We ran GGA-PBEsol on the bcc Mo Σ5 (310)[001] symmetrical tilt grain boundary containing C (1.27 solutes per nm² of boundary) (remark: the same calculation in r2SCAN missed its lab check) and found that its lowest segregation energy E_seg,min with respect to the most stable solute site in bulk Mo (negative if bound) is -2.36 eV.